Calculated properties

At the r²SCAN level, Na2Au (I4/mcm) shows an E_f of -0.28 eV/atom.
At the r²SCAN level, PmCu3 (P63/mmc) shows an E_f of -0.12 eV/atom.
According to r2SCAN+rVV10, K2ZnTe2 (Ibam) has an E_f of -1.03 eV/atom.
According to r2SCAN+rVV10, La2SnO2 (I4/mmm) has an E_f of -2.78 eV/atom.
At the r2SCAN+rVV10 level, Ga2TeSe2 (I41md) shows an E_f of -0.60 eV/atom.
In experiments on ZnP2O6 (phase not stated), the formation enthalpy is -497.9 kcal/mol, or -2.399 eV/atom (single crystal, 298.15 K). At the r²SCAN level, α-ZnP2O6 shows an E_f of -2.22 eV/atom.
In the lab, Ca3Ti2O7 (Cmc21) shows a formation enthalpy of -3950.5 kJ/mol (298 K). At the r²SCAN level, Ca3Ti2O7 (I4/mmm) shows an E_f of -3.37 eV/atom.
According to r²SCAN, Sr2Au5Zn5 (Pmmm) has an E_f of -0.48 eV/atom.
At the r2SCAN+rVV10 level, LiSnP (R-3m) shows an E_f of -0.41 eV/atom.
At the r²SCAN level, Ti2Si (I4/mcm) shows an E_f of -0.71 eV/atom.
According to r²SCAN, SrRu2O6 (P-31m) has an E_f of -1.67 eV/atom.
At the r2SCAN+rVV10 level, Ca2La2MgTi3O12 (P-1) shows an E_f of -3.56 eV/atom.
In the lab, ZrS2 (P-3m1) shows a formation enthalpy of -577.39 kJ/mol (α, 298 K). According to r2SCAN+D4, 1T-ZrS2 (P-3m1) has an E_f of -1.80 eV/atom.
At the HSE06+D3 level, CdZnSeS (R3m) shows an E_f of -0.75 eV/atom.
At the r2SCAN+rVV10 level, NaTlS3 (Cmc2_1) shows an E_f of -0.48 eV/atom.
At the r²SCAN level, TiTa6W5 (Amm2) shows an E_f of -0.05 eV/atom.
At the r²SCAN level, Sr2BiScO6 (P2_1/c) shows an E_f of -2.68 eV/atom.
According to HSE, BaSiTeO6 (P312) has an E_f of -2.16 eV/atom.
At the r2SCAN+rVV10 level, Mg4Al3 (P6/mmm) shows an E_f of 0.03 eV/atom.
At the r²SCAN level, Ti6GaSb (Pm-3) shows an E_f of -0.38 eV/atom.
At the r²SCAN level, Zr2ZnC (P63/mmc) shows an E_f of -0.58 eV/atom.
At the r2SCAN+rVV10 level, GaGeTe (R-3m) shows an E_f of -0.28 eV/atom.
At the r²SCAN level, YAlSe3 (Pnma) shows an E_f of -1.49 eV/atom.
At the r²SCAN level, CrTi3Te6 (R-3) shows an E_f of -0.76 eV/atom.